Calculated properties

At the DFT (r2SCAN) level, LaMgPt$_{2}$Si$_{2}$ (P-3m1, trigonal) shows a modulus of rigidity (G) of 51.6 GPa, a Young's modulus E of 136 GPa, a Poisson's ratio (μ) of 0.32, a mass density of 9.00 g/cm3, a B of 122 GPa and a universal elastic anisotropy index of 0.48.
According to DFT (r2SCAN), PdV$_{3}$O$_{9}$ (C2/c, monoclinic) has a single-crystal elastic constant C44 of 13.8 GPa, a single-crystal elastic constant C55 of 31.3 GPa, a single-crystal elastic constant C66 of 31.5 GPa, a single-crystal elastic constant C15 of -5.7 GPa, a single-crystal elastic constant C25 of 10.2 GPa and a single-crystal elastic constant C35 of 5.7 GPa.
According to r2SCAN shifted to the HSE06 gap, MgInF$_{5}$ (C2/c, monoclinic) has a direct-transition absorption onset at α = 1 × 10⁴ cm⁻¹ of 7.33 eV, a computed excess of the optical onset over the energy gap of 0.26 eV, a direct-transition absorption onset at α = 10 × 10⁴ cm⁻¹ of 8.04 eV, a direct-transition absorption coefficient α(589 nm) of 0.00 per μm and an ideal solar cell efficiency for a 0.5 μm thick absorber with direct absorption only of 0.0 %.
According to DFT (r2SCAN), ZrVAl$_{6}$ (P4/mmm, tetragonal) has a total magnetic moment per atom of 0.02 μ_B/atom.
According to DFT (r2SCAN), Sr$_{3}$Ce$_{3}$NpN$_{8}$ (R-3m, rhombohedral) has an effective mass of electrons in the (001) plane of 26 m_e and an electron m* (∥ c) of 22 m_e.
At the r2SCAN+rVV10 level, Rb$_{5}$SI$_{2}$Br (Cmcm, orthorhombic) shows a V$_{zz}$(S) of 1.26 ×10²¹ V/m², an asymmetry parameter of the electric field gradient at S of 0.81, a magnitude of e²qQ/h at the S site of 2.11 MHz, a highest ν$_{NQR}$(S) of 1.17 MHz, a V$_{zz}$(I) of -3.00 ×10²¹ V/m² and an asymmetry parameter of the electric field gradient at I of 0.54.
At the DFT (r2SCAN) level, BaCa6O(AsO4)4 (R-3m) shows an effective mass of electrons in the (001) plane of 0.52 m_e and an electron m* (∥ c) of 0.47 m_e.
According to r2SCAN+rVV10, K2Ga2As3 (P21/c) has a ⟨q$_{Bader}$⟩(K) of 0.77 e, a ⟨q$_{Bader}$⟩(Ga) of 0.65 e and a ⟨q$_{Bader}$⟩(As) of -0.94 e.
At the r2SCAN+U+rVV10 level, NaFe$_{3}$Cl$_{12}$ (R3c, rhombohedral) shows a magnetisation μ$_{0M}$ of 0.33 T and a spin polarization of the density of states at the Fermi level of 100 %.
At the DFT (r2SCAN) level, CdAl$_{4}$As$_{4}$S (R3m, rhombohedral) shows a computed dE_g^dir/d ln V of -5.40 eV and a B of 72.6 GPa.
According to r2SCAN+rVV10, Rb$_{4}$I$_{2}$BrCl (P2/m, monoclinic) has a m*$_{h}$,b of 1.9 m_e, a hole effective mass along a of 4.1 m_e and a hole effective mass perpendicular to the ab plane of 42 m_e.
According to DFT (r2SCAN), Eu$_{2}$B$_{5}$O$_{9}$(OH)·H$_{2}$O (P1, triclinic) has a convex hull distance ΔE$_{hull}$ of 7 meV atom⁻¹, a cohesive energy per atom of 5.98 eV atom⁻¹ and a mass density of 4.30 g/cm3.
According to DFT (r2SCAN), TiNbC$_{2}$ (R-3m, rhombohedral) has an ω$_{p}$ of 5.88 eV, a root-mean-square Fermi velocity of 6.84 ×10⁵ m/s, an electrical resistivity times electron MFP of 10.1 ×10⁻¹⁶ Ω m², a smallest principal plasma frequency of 5.80 eV, a largest principal plasma frequency of 6.03 eV and a ρλ product along the best axis of 9.54 ×10⁻¹⁶ Ω m².
According to r2SCAN+rVV10, BaPbIn$_{2}$Br$_{6}$ (R3, rhombohedral) has a ΔH$_{f}$ of -1.29 eV atom⁻¹.
At the r2SCAN+rVV10 level, LaBiIn$_{2}$Te$_{4}$ (P2/m, monoclinic) shows an average volume per atom of 34.9 Å^3/atom.
At the DFT (r2SCAN) level, L12 Fe$_{3}$Ga shows an unscreened intraband plasma energy of 3.69 eV, a lowest plasmon energy ħω_pl of 18.24 eV, a plasmonic FOM (−Re ε/Im ε) at 633 nm of 0.64, a solar absorptance α$_{s}$ (opaque) of 35 %, a visible light transmittance of a 10 nm film of 20 % and a mean ε2 over 800–2500 nm (interband only, no Drude term) of 48.
According to r2SCAN+rVV10, Ag3Co(NH3)2(CN)6 (C2/c) has a m$_{e}$* at 5° from the ab-plane normal of 1.6 m_e, a conduction-band effective mass along b of 2.2 m_e and an effective mass of electrons at an angle of 5° to the crystallographic a axis of 10 m_e.
According to DFT (r2SCAN), Ba8PdAg2Au (P2/m) has an electronic density of states N(E$_{F}$) with SO coupling of 0.84 per eV per atom.
At the DFT (r2SCAN) level, Y5Pd2Zn (I4/mcm) shows a shortest Pd–Pd distance of 2.94 Å, a NN Y–Pd separation of 2.96 Å and a NN Y–Zn separation of 3.25 Å.
According to hybrid DFT (HSE06), FeGeF$_{4}$ (Pmn2$_{1}$, orthorhombic) has a computed direct gap E$_{g}$^dir of 4.25 eV.
At the DFT (r2SCAN) level, TiFe2Al5 (I4/mmm) shows an orbital-resolved DOS at E$_{F}$ for Ti 3d (eV⁻¹ per Ti atom) of 0.94, an orbital-resolved DOS at E$_{F}$ for Fe 3d (eV⁻¹ per Fe atom) of 0.89 and an orbital-resolved DOS at E$_{F}$ for Al 3p (eV⁻¹ per Al atom) of 0.13.
According to hybrid DFT (HSE06), CeAgSn (P6$_{3}$mc, hexagonal) has a computed bandgap of 0.00 eV.
According to DFT (r2SCAN), CoRhS$_{4}$ (P2$_{1}$/c, monoclinic) has a single-crystal elastic constant C11 of 230 GPa, a single-crystal elastic constant C12 of 65.8 GPa, a single-crystal elastic constant C13 of 68.0 GPa, a single-crystal elastic constant C22 of 255 GPa, a single-crystal elastic constant C23 of 62.7 GPa and a single-crystal elastic constant C33 of 250 GPa.
At the DFT (r2SCAN) level, Sr8Sn2Ge (C2/m) shows a mean Bader atomic volume of strontium of 29.5 Å3, a mean Bader atomic volume of tin of 67.6 Å3 and a mean Bader atomic volume of germanium of 64.0 Å3.